{"formula": "Hf0.5Zr0.5O2 (polar orthorhombic, Pca2_1) with Sr on 3.12% of cation sites and O-site vacancies of which 1.56% of O sites are compensating and 1.56% uncompensated", "case": "cell and ions relaxed to zero stress, single Zr16Hf15SrO62 SQS cell, single-domain state, 1 along the long axis, 3 along P measured from the fluorite phase", "xc": "HSE06", "remark": "not checked against measurements", "piezoelectric modulus e33 [C/m2]": -0.78, "piezoelectric modulus e31 [C/m2]": -0.88, "piezoelectric modulus e32 [C/m2]": -1.06, "piezoelectric modulus e15 [C/m2]": 0.13, "piezoelectric modulus e24 [C/m2]": 0.71}
{"formula": "polar orthorhombic (Pca21) HfO2 with S on 6.25% of the anion sites", "case": "stress-free, Hf32O60S4 cell, single domain, axis 1 the long one and 3 along the polarization as counted from fluorite", "xc": "LDA", "remark": "not checked against measurements", "piezoelectric modulus e33 [C/m2]": -1.94, "piezoelectric modulus e31 [C/m2]": -0.88, "piezoelectric modulus e32 [C/m2]": -1.71, "piezoelectric modulus e15 [C/m2]": -0.21, "piezoelectric modulus e24 [C/m2]": 0.54}